Simulation summary

Compound & Space group & System & Theory & Remark & Result \\
\hline
(0 0 1)-oriented MgRuO4 surface & P2/c & 12.6-Å-thick slab & MACE-MPA-0 (machine-learned potential) & - & surface energy γ 0.73 J/m² \\
RuZn4Cd2 & I4/mmm & - & HSE06 & - & enthalpy of formation -0.04 eV/atom \\
(0 0 1)-oriented rock-salt chromium nitride surface & Fm-3m & 4.1-Å-thick slab & LDA & not the ground state; doubtful & magnetization M 0.00 μ_B/atom \\
Mg2Cd3Se2Te3 & Imm2 & (010) surface, 8.9 Å film & r2SCAN & - & ionization potential (IP) 5.84 eV \\
Ir3CoCu2Al6 & Pmm2 & Pd_Cu defect (14-fold site), 1-in-8 replacement & r2SCAN & doubtful: it includes the strain energy of another functional's geometry & substitutional energy -1.31 eV \\
Ni10PbSiAs2 & I4/mmm & - & OFR2 & doubtful: it includes the strain energy of another functional's geometry & enthalpy of formation -0.18 eV/atom \\
Cs2InCrCl6 & Fm-3m & - & PBEsol & not the ground state & G_Hill 10.89 GPa; Young's modulus (Voigt–Reuss–Hill average) 28.28 GPa; C11 51.03 GPa; C12 9.50 GPa; C44 6.85 GPa; largest atomic spin magnetic moment 2.782 Bohr magnetons \\
MoSn2 & I4/mcm & Ge_Sn defect, 1-in-16 replacement & r2SCAN-L & doubtful: it includes the strain energy of another functional's geometry & substitutional energy 0.17 eV \\
Rh2Pd7 & P-31m & V_Rh^{×} defect, calculated in a cell of 27 atoms & r2SCAN & - & average outward movement of the atoms coordinating the defect site -0.037 Å; largest atomic shift in the host crystal 0.087 Å \\
ordered In0.2Ga0.8Sb & Imm2 & - & HSE06 & - & calculated band gap 0.55 eV \\
Au2Cu3 & - & thin (001)-oriented layer, t ≈ 15 Å, outermost Au atoms replaced with Ag & PBEsol & - & work function 4.35 eV \\
BaHf3N4 & P63/mmc & P_N defect (3-fold site), 1-in-24 replacement & PBEsol & - & substitutional energy 2.26 eV \\